First-principles data

gas-phase reaction Zr(NMe2)3(NEtMe) → Zr(NMe2)3 + NEtMe
functional: a collision-limit estimate on CCSD(T)//PBE0-D3(BJ)
remark: not checked against measurements
upper bound on log10(k∞/s⁻¹) at 200 °C: -21.5
upper bound on log10(k∞/s⁻¹) at 300 °C: -14.3
upper bound on log10(k∞/s⁻¹) at 400 °C: -9.3

gas-phase reaction Cr(C6H6)2 → Cr(C6H6) + C6H6
functional: a collision-limit estimate on r²SCAN-D4//PBE0-D3(BJ)
remark: not checked against measurements
upper bound on log10(k∞/s⁻¹) at 200 °C: -4.9
upper bound on log10(k∞/s⁻¹) at 300 °C: -0.2
upper bound on log10(k∞/s⁻¹) at 400 °C: 3.0

gas-phase reaction Sc(nPr)Cl2 → ScCl2 + nPr
functional: a collision-limit estimate on PBE0-D3(BJ)
remark: not checked against measurements
upper bound on log10(k∞/s⁻¹) at 200 °C: -10.8
upper bound on log10(k∞/s⁻¹) at 300 °C: -5.5
upper bound on log10(k∞/s⁻¹) at 400 °C: -1.8

the gas-phase reaction Hf(CF3)Cl3 → Hf(CF3)Cl2 + Cl
functional: a collision-limit estimate on r²SCAN-D4//PBE0-D3(BJ)
remark: not checked against measurements; a species has a lower, rearranged form
upper bound on log10(k∞/s⁻¹) at 200 °C: -39.6
upper bound on log10(k∞/s⁻¹) at 300 °C: -29.5
upper bound on log10(k∞/s⁻¹) at 400 °C: -22.4